{"formula": "RhCuAl2", "sg": "P4/mmm", "xc": "MACE-MPA-0 (machine-learned potential)", "ΔH_f [eV atom⁻¹]": -0.67}
{"formula": "In3Ga2Sb5", "sg": "I-4m2, #119", "xc": "DFT (r2SCAN)", "ΔH_f [eV atom⁻¹]": -0.22}
{"formula": "Zr3TiN", "sg": "Pm-3m, #221", "xc": "WC", "ΔH_f [eV atom⁻¹]": -0.86}
{"formula": "Fr2KTl3Cl6", "sg": "Amm2", "xc": "r2SCAN+rVV10", "ΔH_f [eV atom⁻¹]": -1.68}
{"formula": "BaNbP2O8", "sg": "C2/m, #12", "xc": "r2SCAN+rVV10", "ΔH_f [eV atom⁻¹]": -2.81}
{"formula": "SrZn2GaSi", "sg": "I4mm, #107", "xc": "DFT (PBEsol)", "ΔH_f [eV atom⁻¹]": -0.38}
{"formula": "Sn3S2Se", "sg": "Cmcm, #63", "xc": "DFT (r2SCAN)", "ΔH_f [eV atom⁻¹]": -0.40}
{"formula": "La2W4Pb2SiGeC2", "sg": "I4mm, #107", "xc": "MACE-MPA-0 (machine-learned potential)", "ΔH_f [eV atom⁻¹]": -0.13}
{"formula": "SnS2", "sg": "Fd-3m, #227", "measured": "SnS2 (P-3m1): formation enthalpy = -154 kJ/mol (298 K)", "xc": "HSE06+D3(BJ)", "remark": "doubtful: it includes the strain energy of another functional's geometry", "ΔH_f [eV atom⁻¹]": -0.61}
{"formula": "BaAs2", "sg": "P2_1/m, #11", "xc": "hybrid DFT (HSE06)", "remark": "doubtful: it includes the strain energy of another functional's geometry", "ΔH_f [eV atom⁻¹]": -0.89}
{"formula": "Ta3TiV2N6", "sg": "P-6, #174", "xc": "DFT (r2SCAN)", "ΔH_f [eV atom⁻¹]": -1.32}
{"formula": "SrCo2GeP", "sg": "I4mm, #107", "xc": "OFR2", "remark": "doubtful: it includes the strain energy of another functional's geometry", "ΔH_f [eV atom⁻¹]": -0.66}
{"formula": "SrLi2Al3", "sg": "P6/mmm, #191", "xc": "hybrid DFT (HSE06)", "ΔH_f [eV atom⁻¹]": -0.21}
{"formula": "Mg2Cd2Se2TeS", "sg": "P1, #1", "xc": "AM05", "ΔH_f [eV atom⁻¹]": -0.82}
{"formula": "In2GeSb2Te7", "sg": "P-3m1, #164", "xc": "rVV10", "ΔH_f [eV atom⁻¹]": -0.16}
{"formula": "V6CuAg3", "sg": "Amm2, #38", "xc": "DFT-LDA", "remark": "doubtful: it includes the strain energy of another functional's geometry", "ΔH_f [eV atom⁻¹]": 0.15}
{"formula": "Ge5S2Se3", "sg": "R-3m, #166", "xc": "DFT-LDA", "ΔH_f [eV atom⁻¹]": -0.26}
{"formula": "CuHfSn", "sg": "P6_3mc, #186", "xc": "DFT (PBEsol)", "ΔH_f [eV atom⁻¹]": -0.33}
{"formula": "CuAgHgSnSe4", "sg": "I-4", "xc": "WC", "remark": "doubtful: it includes the strain energy of another functional's geometry", "ΔH_f [eV atom⁻¹]": -0.22}
{"formula": "NaSbSe3", "sg": "C2/m, #12", "xc": "DFT (PBEsol)", "ΔH_f [eV atom⁻¹]": -0.36}
{"formula": "TaWV2Ge2", "sg": "P4mm, #99", "xc": "RPA@r2SCAN", "ΔH_f [eV atom⁻¹]": -0.21}
{"formula": "CaMgIn2", "sg": "Fm-3m, #225", "xc": "DFT (r2SCAN)", "ΔH_f [eV atom⁻¹]": -0.38}
{"formula": "Ta3Nb5Au2", "sg": "Amm2, #38", "xc": "hybrid DFT (HSE06)", "ΔH_f [eV atom⁻¹]": -0.07}
{"formula": "Na2IrNi", "sg": "R3m, #160", "xc": "r2SCAN+D3(BJ)", "ΔH_f [eV atom⁻¹]": 0.36}